First-principles data

When the (100) tetragonal Pd7In surface [I4/mmm, #139] (9.8 Å film) is calculated with vdW-DF-cx (remark: doubtful: it includes the strain energy of another functional's geometry), the surface energy σ is 1.93 J/m2. When the (11-20) trigonal InGaAlAs3 surface [P3m1, #156] (6.2 Å film) is calculated with DFT (PBEsol), the surface energy σ is 0.69 J/m2. We ran PET-MAD-S 1.6 (machine-learned potential) on the (11-20) rhombohedral NaAcTe2 surface [R-3m, #166] (4.7 Å film) and found that its surface energy σ is 0.51 J/m2. When the (100) tetragonal LaRhPdP2 surface [P4/nmm, #129] (4.2 Å film) is calculated with HSE06 hybrid DFT (remark: doubtful: it includes the strain energy of another functional's geometry), the surface energy σ is 1.25 J/m2. When the (11-20) hexagonal BaGeAs surface [P-6m2, #187] (18.3 Å film) is calculated with r2SCAN meta-GGA, the surface energy σ is 0.12 J/m2. When the (110) tetragonal Hf2MnRh surface [P4/mmm, #123] (6.7 Å film) is calculated with DFT (PBEsol), the surface energy σ is 2.39 J/m2. When the (001) surface of SrPtIn [P213] (14.0 Å film) is calculated with r2SCAN meta-GGA, the surface energy σ is 0.80 J/m2. Experiment gives Co (phase not stated) a mean surface energy of 2.282 J/m² (high temperature, printed temperature unit doubtful). When the (0001) hexagonal cobalt surface [P6/mmm, #191] (10.4 Å film) is calculated with HISS (remark: doubtful: it includes the strain energy of another functional's geometry), the surface energy σ is -0.20 J/m2. We ran r2SCAN+rVV10 on the (110) tetragonal RbAgC2 surface [P4/mmm, #123] (12.6 Å film) and found that its surface energy σ is 0.22 J/m2. When the (10-10) hexagonal TiCoGe surface [P63mc, #186] (13.7 Å film) is calculated with DFT (PBEsol), the surface energy σ is 2.59 J/m2. When the (110) tetragonal Ca3Pd2Ag surface [P4/mmm, #123] (5.0 Å film) is calculated with HISS (remark: doubtful: it includes the strain energy of another functional's geometry), the surface energy σ is 0.60 J/m2. We ran r2SCAN meta-GGA on the (11-20) trigonal BaLaAl2Ge2 surface [P-3m1, #164] (4.3 Å film) and found that its surface energy σ is 0.92 J/m2. When the (100) tetragonal RbK2PtO4 surface [I-4m2, #119] (12.7 Å film) is calculated with r2SCAN+D3(BJ)-ATM (remark: doubtful: it includes the strain energy of another functional's geometry), the surface energy σ is 0.66 J/m2. We ran DFT (PBEsol) on the (10-10) hexagonal Ca3PtAl3Sn2 surface [P-62m, #189] (12.5 Å film) and found that its surface energy σ is 0.94 J/m2. When the (110) surface of wolframite-type ScTaO4 [P2/c] (11.0 Å film) is calculated with DFT-LDA (remark: doubtful: it includes the strain energy of another functional's geometry), the surface energy σ is 1.72 J/m2. We ran DFT (PBEsol) on the (010) surface of Sc5AlN6 [Cmmm] (6.6 Å film) and found that its surface energy σ is 1.22 J/m2. We ran vdW-DF-cx on the (110) cubic VRu2Zn surface [Fm-3m, #225] (8.4 Å film) (remark: doubtful: it includes the strain energy of another functional's geometry) and found that its surface energy σ is 2.64 J/m2. When the (010) orthorhombic Cs2PdS2 surface [Immm, #71] (7.4 Å film) is calculated with HSE06 hybrid DFT, the surface energy σ is 0.39 J/m2. When the (110) cubic AuCu surface [Pm-3m, #221] (4.3 Å film) is calculated with DFT (PBEsol), the surface energy σ is 1.28 J/m2. We ran DFT (PBEsol) on the (001) monoclinic HfTiN surface [C2/m, #12] (4.8 Å film) and found that its surface energy σ is 2.09 J/m2. We ran DFT (PBEsol) on the (001) surface of Co5Ni2 [C2/m] (16.2 Å film) and found that its surface energy σ is 3.02 J/m2. When the (010) monoclinic InGa4NAs4 surface [Cm, #8] (5.9 Å film) is calculated with HSE06 hybrid DFT (remark: doubtful: it includes the strain energy of another functional's geometry), the surface energy σ is 0.56 J/m2. When the (111) cubic Ti2Co6B surface [Fm-3m, #225] (12.5 Å film) is calculated with PET-OMat-S (machine-learned potential), the surface energy σ is 2.49 J/m2. When the (11-20) surface of NiAs-type AlP [P63/mmc] (5.4 Å film) is calculated with WC (remark: doubtful: it includes the strain energy of another functional's geometry), the surface energy σ is 1.20 J/m2. We ran r2SCAN+SOC on the (10-11) rhombohedral MgSnP surface [R-3m, #166] (7.6 Å film) and found that its surface energy σ is 0.67 J/m2. We ran vdW-DF-cx on the (001) ε-Au3In surface (20.5 Å film) (remark: doubtful: it includes the strain energy of another functional's geometry) and found that its surface energy σ is 0.93 J/m2. We ran r2SCAN+SOC on the (001) orthorhombic Cs2PdH2 surface [Pnnm, #58] (8.1 Å film) (remark: doubtful: it includes the strain energy of another functional's geometry) and found that its surface energy σ is 0.20 J/m2. We ran DFT (PBEsol) on the (100) surface of Al3B2As5 [Imm2] (3.7 Å film) and found that its surface energy σ is 0.66 J/m2. We ran BLYP on the (100) surface of SrIr2Si2 [P4/nmm] (8.3 Å film) (remark: doubtful: it includes the strain energy of another functional's geometry) and found that its surface energy σ is 0.91 J/m2. When the (001) tetragonal Sc2MoO6 surface [P42/mnm, #136] (13.9 Å film) is calculated with HSE06 hybrid DFT, the surface energy σ is 1.39 J/m2. When the (10-10) surface of Ti2Al [P63/mmc] (15.6 Å film) is calculated with PET-OMat-S (machine-learned potential), the surface energy σ is 2.11 J/m2. We ran optB88-vdW on the (110) surface of HfIrSn [F-43m] (6.7 Å film) (remark: doubtful: it includes the strain energy of another functional's geometry) and found that its surface energy σ is 1.78 J/m2.